Ti6Co3Al7 (space group Pmm2), at 15 GPa; DFT (r2SCAN); mean density of states in a window of roughly ±0.4 eV centred on E_F 0.715 states/eV per atom; electron spin polarization in an energy window around E_F -0.49 %; highest spin moment of any atom 0.886 Bohr magnetons
Ru3Rh2NiAl6 (space group Immm, #71), +4.5% shear strain between [001] and [100]; DFT (PBE); mean density of states in a window of roughly ±0.4 eV centred on E_F 0.253 states/eV per atom; energy difference ΔE with respect to the unstrained lattice 9.133 meV per atom; shearing stress (τ) 4.926 GPa
C5Si7 (space group Cm, #8); DFT (PBE); mean density of states in a window of roughly ±0.4 eV centred on E_F 0.094 states/eV per atom
Ti2NbMoAl12 (space group P4/mmm, #123); DFT (PBEsol); mean density of states in a window of roughly ±0.4 eV centred on E_F 0.343 states/eV per atom
CoIrNi2Si8 (space group R-3m), +1% uniaxial strain along [0001]; DFT (r2SCAN); mean density of states in a window of roughly ±0.4 eV centred on E_F 0.184 states/eV per atom
MnSe2 (space group Pa-3, #205); DFT (PBEsol) (remark: not the ground state); mean density of states in a window of roughly ±0.4 eV centred on E_F 0.735 states/eV per atom; electron spin polarization in an energy window around E_F -86.81 %; highest spin moment of any atom 1.113 Bohr magnetons [experimental value: MnSe2 (pyrite, Pa-3): ordered moment = 5 μB (for Mn)]
Ba3ZrTi2Se9 (space group P4mm), +1.2% biaxial strain in the (100) plane; DFT (r2SCAN); mean density of states in a window of roughly ±0.4 eV centred on E_F 0.175 states/eV per atom
Fe5B2Si (space group I4/mcm, #140), on the lattice of Mo5B2Si; DFT (PBEsol); mean density of states in a window of roughly ±0.4 eV centred on E_F 0.864 states/eV per atom; electron spin polarization in an energy window around E_F -45.90 %; highest spin moment of any atom 2.544 Bohr magnetons